With GGA-PBE, we obtain for PtCsSi in No. 129 a density of 5.21 g/cm³, a cohesive energy of 4.04 eV/atom and a states at Fermi level of 0.60 per eV per atom. With r²SCAN, we obtain for Ni$_2$Zr$_5$ in No. 65 (spin-restricted) a density of 6.95 g/cm³, a cohesive energy of 5.57 eV/atom and a states at Fermi level of 1.138 per eV per atom. With r²SCAN, we obtain for rubidium hexafluorozirconate (Rb$_2$ZrF$_6$) in No. 63 a density of 4.39 g/cm³, an energy above competing phases of -16 meV/atom and a cohesive energy of 5.06 eV/atom. Calculations on TaBaSbO$_5$ in No. 62 with r²SCAN yield a density of 6.88 g/cm³, an energy above competing phases of 56 meV/atom and a cohesive energy of 6.00 eV/atom. Calculations on MgHgP2O7 in C2 with r²SCAN yield a density of 5.16 g/cm³ and a cohesive energy of 4.86 eV/atom. Calculations on AgYSi in No. 62 with GGA-PBEsol yield a density of 6.43 g/cm³ and a states at Fermi level of 0.18 per eV per atom. Calculations on GaZr$_2$GeN in No. 156 with r²SCAN yield a density of 6.98 g/cm³, a cohesive energy of 5.52 eV/atom and a states at Fermi level of 0.296 per eV per atom. With r2SCAN+rVV10, we obtain for NiAs-type platinum monobismuthide in No. 194 a density of 14.79 g/cm³, an energy above competing phases of -55 meV/atom, a cohesive energy of 4.60 eV/atom and a states at Fermi level of 0.44 per eV per atom. Calculations on CuYOSe in No. 129 with r2SCAN+rVV10 yield a density of 6.37 g/cm³, an energy above competing phases of 8 meV/atom and a cohesive energy of 5.72 eV/atom. Calculations on Pd$_2$Ba$_2$H in No. 38 with GGA-PBEsol yield a density of 7.07 g/cm³ and a states at Fermi level of 0.25 per eV per atom. Calculations on SnPb$_2$F$_6$ in No. 63 with r2SCAN+rVV10 yield a density of 6.79 g/cm³ and a cohesive energy of 4.17 eV/atom. Calculations on gahnite (zinc aluminate) with r2SCAN+rVV10 yield a density of 4.65 g/cm³, an energy above competing phases of -66 meV/atom and a cohesive energy of 5.89 eV/atom. Experimentally, ZnAl2O4 (Fd-3m) has a density of 4.62 g/cm³ (gahnite). With r2SCAN+rVV10, we obtain for Pb$_3$Tl$_2$Cl$_{12}$ in No. 147 a density of 5.00 g/cm³, an energy above competing phases of 59 meV/atom and a cohesive energy of 2.91 eV/atom. With r²SCAN, we obtain for half-Heusler CoVSb a density of 7.84 g/cm³, an energy above competing phases of 53 meV/atom, a cohesive energy of 4.16 eV/atom and a states at Fermi level of 0.96 per eV per atom. Calculations on Hg$_4$Ti$_3$C$_2$ in No. 166 with r²SCAN yield a density of 11.00 g/cm³, a cohesive energy of 3.98 eV/atom and a states at Fermi level of 0.338 per eV per atom. Calculations on SnGa$_2$InAu$_2$ in No. 160 with r2SCAN+rVV10 yield a density of 9.86 g/cm³, an energy above competing phases of 46 meV/atom, a cohesive energy of 3.46 eV/atom and a states at Fermi level of 0.33 per eV per atom. With GGA-PBEsol, we obtain for Cu$_4$La$_3$Ge$_4$ in No. 71 a density of 7.41 g/cm³ and a states at Fermi level of 0.43 per eV per atom. With r²SCAN, we obtain for coesite phosphorus oxynitride a density of 3.28 g/cm³, an energy above competing phases of 82 meV/atom and a cohesive energy of 4.87 eV/atom. Calculations on LaBaNa$_3$O$_4$ in No. 6 with r²SCAN yield a density of 4.41 g/cm³ and a cohesive energy of 4.61 eV/atom. Calculations on PdBa$_2$Te in No. 166 with r2SCAN+rVV10 yield a density of 5.50 g/cm³ and a cohesive energy of 4.06 eV/atom. Calculations on tetragonal tin monophosphide with r2SCAN+rVV10 yield a density of 5.63 g/cm³, a cohesive energy of 3.55 eV/atom and a states at Fermi level of 0.24 per eV per atom. Experiment gives SnP (I4mm) a density of 5.68 g/cm³ (GeP type, tetragonal, high-pressure phase quenched to ambient, powder X-ray diffraction). Calculations on Ti$_3$Sr$_4$GeO$_{12}$ in No. 229 with r²SCAN yield a density of 5.39 g/cm³, an energy above competing phases of 6 meV/atom and a cohesive energy of 6.17 eV/atom. Calculations on TiIn$_4$Ge$_3$O$_{14}$ in No. 11 with r²SCAN yield a density of 6.70 g/cm³, an energy above competing phases of 26 meV/atom and a cohesive energy of 5.01 eV/atom. With r²SCAN, we obtain for Cu$_7$Ba$_2$Sb in No. 149 a density of 6.61 g/cm³, an energy above competing phases of 148 meV/atom, a cohesive energy of 3.58 eV/atom and a states at Fermi level of 0.33 per eV per atom.